Computed values

With DFT-PBEsol, we obtain for tetragonal Pb5MgTeSe3S2 [I4mm, tetragonal] (remark: doubtful: the gap is so narrow that the bands may be crossed or inverted) a calculated band gap of 0.1 eV. With r2SCAN+D4, we obtain for a nanosheet of trigonal BSe [P-3m1, trigonal] (2-layer stack) (remark: doubtful: the cell may not be fully relaxed) an ionization potential of 5.4 eV. Calculations on a neutral native bismuth interstitial in rhombohedral TaBi6O12 [R-3, rhombohedral] (cell size N_atoms = 38) with DFT-HSE06 yield a density of states within about 0.4 eV of the Fermi level of 0.096 states/eV per atom. With r2SCAN+rVV10, we obtain for a nanosheet of monoclinic HfSn2S4Se2 [C2/m, monoclinic] (1L nanosheet) an ionization potential of 6.3 eV. Calculations on the (100) facet of orthorhombic Nb3AsP2 [Fdd2, orthorhombic] (3.6 Å thick film) with DFT-PBEsol yield an electron affinity of 4.4 eV. With PBEsol+U, we obtain for the neutral fluorine vacancy in cubic Rb2CdNiF6 [Fm-3m, cubic] (cell size N_atoms = 30) (remark: not the ground state) a net spin moment of the cell of 5.001 μB and a largest spin moment on one atom of 1.769 μB. With SevenNet-0 (machine-learned potential), we obtain for rhombohedral LiFeSn2O6 [R3, rhombohedral] a bulk modulus of 124 GPa. With HISS, we obtain for cubic Ir7Ga [Fm-3m, cubic] a Poisson's ratio (Hill average) of 0.244. Calculations on Cr substituting for Rh in RhSn2 [I4/mcm] (1 in 8) with AM05 yield a density of states within about 0.4 eV of the Fermi level of 0.431 states/eV per atom, a spin polarisation near the Fermi level of -4.67 % and a largest spin moment on one atom of 2.548 μB. Calculations on the neutral magnesium vacancy in hexagonal MgTi2C [P63/mmc, hexagonal] (relative to the pure elements, supercell of 32 atoms) with PET-OMat-S (machine-learned potential) yield a formation energy of 1.5 eV. With HISS, we obtain for the (11-20) facet of trigonal SrCaAg2As2 [P-3m1, trigonal] (4.5 Å thick film) (remark: doubtful: it includes the strain energy of another functional's geometry) a surface energy of 0.8 J/m2. With DFT-HSE06, we obtain for rhombohedral AgAl7 [R-3m, rhombohedral] a density of states within about 0.4 eV of the Fermi level of 0.315 states/eV per atom.